Computed values

## reaction SiCH3* + H* → CH4* + Si* on Si-terminated ZrSi2(021) (axes c < a < b)
rev-vdW-DF2 results
remark: this method missed its lab check
activation barrier with respect to the separately adsorbed reactants: 2.40 eV

## reaction Ru(EtCp)* + H* → Ru* + EtCpH* on Ru/Si-terminated CsCl-type RuSi(110), EtCpH: 1-ethylcyclopentadiene
RPBE//rev-vdW-DF2 results
remark: the saddle has no imaginary mode on a rigid slab; close to its periodic image, so may depend on the cell's size; the saddle is only one stage's, and another may be higher; the barrier may be too low, as DFT didn't follow the whole path; DFT didn't follow the whole path
activation barrier with respect to the separately adsorbed reactants: 3.17 eV

## the reaction HCOOH* + I* → HCOO* + HI* on Mo(111)
RPBE//rev-vdW-DF2 results
activation barrier with respect to the separately adsorbed reactants: 1.56 eV

## reaction Ir(MeCp)(chd)* + O* → Ir(cyclo[CH2CHCHCHCHCH])(MeCp)* + OH* on Ir(211), chd: 1,3-cyclohexadiene
RPBE//rev-vdW-DF2 results
remark: a much lower path may exist
activation barrier with respect to the separately adsorbed reactants: 2.12 eV